{"formula": "one-dimensional long-period superstructure PdCu3", "sg": "P4/mmm", "xc": "DFT (r2SCAN)", "ρλ along the worst axis [×10⁻¹⁶ Ω m²]": 15.3}
{"formula": "Li3CoO3", "sg": "P-1", "xc": "r2SCAN+U", "magnetic moment per atom [μB/atom]": 0.00}
{"formula": "ScCrBr6", "sg": "P-31c", "xc": "r2SCAN+U+rVV10", "average Bader volume of Sc [Å³]": 10.2, "average Bader volume of Cr [Å³]": 10.1, "average Bader volume of Br [Å³]": 34.5}
{"formula": "ordered ZnGa0.5Al1.5", "sg": "P63/mmc", "xc": "DFT (r2SCAN)", "E_form [eV atom⁻¹]": 0.05}
{"formula": "NiAlTeO6", "sg": "P42nm", "xc": "r2SCAN+U shifted to the HSE06 gap", "index of refraction at 589 nm for light polarized perpendicular to the c-axis": 2.41, "real part of the refractive index for E ∥ c at 589 nm": 2.78}
{"formula": "MgHf(SO4)3", "sg": "R3c", "xc": "r2SCAN shifted to the HSE06 gap", "direct absorption edge (α = 1 μm⁻¹) [eV]": 6.83, "theoretical absorption onset relative to the band gap [eV]": 0.10, "direct absorption edge (α = 10 μm⁻¹) [eV]": 7.06, "direct optical absorption coefficient α at λ = 589 nm [per μm]": 0.00, "maximum theoretical PV efficiency for a 0.5-micrometer-thick absorber (direct absorption only) [%]": 0.0}
{"formula": "Tm6IO12", "sg": "R-3", "xc": "DFT (r2SCAN)", "volume per atom [A^3/atom]": 13.1}
{"formula": "Ni3AuSn6", "sg": "R-3m", "xc": "DFT (r2SCAN)", "density of states at the Fermi energy including spin-orbit interaction [per eV per atom]": 0.37}
{"formula": "KAgUS3", "sg": "Cmcm", "xc": "r2SCAN+rVV10", "magnetic moment at the U site [μ_B]": 1.94}
{"formula": "La2CoGe", "sg": "P21/m", "xc": "DFT (r2SCAN)", "La 5d electron count per atom (filled states)": 2.2, "La 5d-band center vs. E_F (occupied states) [eV]": -1.80, "La 4f electron count per atom (filled states)": 0.2, "La 4f-band center vs. E_F (occupied states) [eV]": -1.36, "Co 3d electron count per atom (filled states)": 7.9, "Co 3d-band center vs. E_F (occupied states) [eV]": -1.48}
{"formula": "Rh8PdPt2", "sg": "C2/m", "xc": "DFT (r2SCAN)", "reflectance dip wavelength [nm]": 410, "reflectance at the local minimum of the reflection spectrum [%]": 75}
{"formula": "Rb2HgPb", "sg": "Cmcm", "xc": "r2SCAN shifted to the HSE06 gap + spin-orbit coupling", "zero-frequency electronic refractive index": 3.59, "optical permittivity ε_opt": 12.9, "refractive index n (λ = 589 nm)": 3.02, "Δn (long-wavelength limit)": 0.842, "optical birefringence at 589 nm": 1.571, "direct absorption edge (α = 1 μm⁻¹) [eV]": 0.74}
{"formula": "In2GaVO6", "sg": "R3", "xc": "r2SCAN+U", "largest local spin moment inside an integration sphere [μ_B]": 1.54}
{"formula": "BiFe2ScO6", "sg": "R3", "xc": "r2SCAN+U", "theoretical VBM–CBM gap [eV]": 2.29}
{"formula": "Ba3Pt2Sn7", "sg": "Cmmm", "xc": "DFT (r2SCAN)", "ħω_p [eV]": 3.69, "square root of the mean-square Fermi velocity [×10⁵ m/s]": 5.22, "λ × ρ_0 [×10⁻¹⁶ Ω m²]": 20.2, "lowest plasma frequency ω_p [eV]": 2.60, "ω_p,max [eV]": 4.17, "product of resistivity and electron mean free path along the most favourable axis [×10⁻¹⁶ Ω m²]": 16.2}
{"formula": "Nb4GaSi", "sg": "P4/mcc", "xc": "DFT (r2SCAN)", "Nb-site V_zz [×10²¹ V/m²]": -3.32, "quadrupole asymmetry parameter for niobium": 0.24, "Nb quadrupolar coupling constant C_Q (absolute value) [MHz]": 25.7, "highest ν_NQR(Nb) [MHz]": 4.26, "Ga-site V_zz [×10²¹ V/m²]": 6.51, "quadrupole asymmetry parameter for gallium": 0.00}
{"formula": "NdPtSi", "sg": "I41md", "xc": "DFT (r2SCAN)", "C_abs/V of a small sphere in water (400–700 nm) [μm²/μm³]": 25, "C_abs/V of a small sphere in water (700–1350 nm) [μm²/μm³]": 6.4}
{"formula": "ordered Hg0.5Cd0.5Se", "sg": "Pmn21", "xc": "r2SCAN+rVV10", "elastic modulus c11 [GPa]": 72.1, "elastic modulus c12 [GPa]": 47.5, "elastic modulus c13 [GPa]": 40.2, "elastic modulus c22 [GPa]": 70.5, "elastic modulus c23 [GPa]": 39.5, "elastic modulus c33 [GPa]": 83.4}
{"formula": "Pd3GaO6", "sg": "Cmmm", "xc": "hybrid DFT (HSE06)", "largest unsigned sphere-projected magnetic moment among palladium sites [μ_B]": 0.31}
{"formula": "TlFeO2Br2", "sg": "Pmm2", "xc": "hybrid DFT (HSE06)", "theoretical VBM–CBM gap [eV]": 2.42}
{"formula": "RbBi(SCN)4", "sg": "P21212", "xc": "DFT (r2SCAN)", "hole effective mass along the b axis [mₑ]": 2.9, "m_h* along c [mₑ]": 4.8, "a-axis hole mass m_h,a [mₑ]": 9.4}
{"formula": "BiSnSe", "sg": "P3m1", "xc": "r2SCAN+rVV10", "energy offset between the first and second valence bands [eV]": 0.41}
{"formula": "Sc5Zn4Al", "sg": "P4/mmm", "xc": "DFT (r2SCAN)", "electronic density of states at the Fermi level N(E_F) [per eV per atom]": 0.67}
{"formula": "Cs2PuI2Cl4", "sg": "C2/m", "xc": "r2SCAN+rVV10 shifted to the HSE06 gap", "theoretical absorption onset relative to the band gap [eV]": 0.13, "direct absorption edge (α = 10 μm⁻¹) [eV]": 2.99, "direct optical absorption coefficient α at λ = 589 nm [per μm]": 3.8, "maximum theoretical PV efficiency for a 0.5-micrometer-thick absorber (direct absorption only) [%]": 19.0}
{"formula": "YAgAl2", "sg": "Cmcm", "xc": "DFT (r2SCAN)", "C_abs/V of a small sphere in water (400–700 nm) [μm²/μm³]": 13, "C_abs/V of a small sphere in water (700–1350 nm) [μm²/μm³]": 4.7}
{"formula": "Y3Mg3PtAl2", "sg": "P-62m", "xc": "DFT (r2SCAN)", "L* value": 83, "CIELAB red-green coordinate a*": -6, "CIELAB yellow-blue coordinate b*": 12, "chroma in the CIE L*a*b* colour space": 14}
{"formula": "BiNiSbO6", "sg": "P42nm", "xc": "hybrid DFT (HSE06)", "theoretical VBM–CBM gap [eV]": 1.39}
{"formula": "YSc5As6", "sg": "C2/m", "xc": "DFT (r2SCAN)", "E_form [eV atom⁻¹]": -1.61}
{"formula": "RbC6O2Br4", "sg": "P212121", "xc": "hybrid DFT (HSE06)", "theoretical VBM–CBM gap [eV]": 1.31}
{"formula": "NiRhGaAl", "sg": "Pmmm", "xc": "DFT (r2SCAN)", "ε_2 at 0.5 eV excluding the intraband (Drude) term": 32, "ε_2 at 0.75 eV excluding the intraband (Drude) term": 21, "ε_2 at 1 eV excluding the intraband (Drude) term": 15, "ε_2 at 1.25 eV excluding the intraband (Drude) term": 12, "ε_2 at 1.5 eV excluding the intraband (Drude) term": 11, "ε_2 at 2 eV excluding the intraband (Drude) term": 11}
{"formula": "BaAlIrO6", "sg": "P312", "xc": "DFT (r2SCAN)", "theoretical VBM–CBM gap [eV]": 0.16}
{"formula": "BaPdF6", "sg": "R-3m", "xc": "DFT (r2SCAN)", "K/G": 2.29, "v_l [km/s]": 4.19, "shear wave velocity [km/s]": 2.20, "Debye velocity [km/s]": 2.46, "Debye temperature θ_D [K]": 301, "theoretical minimum κ_L [W/m·K]": 0.81}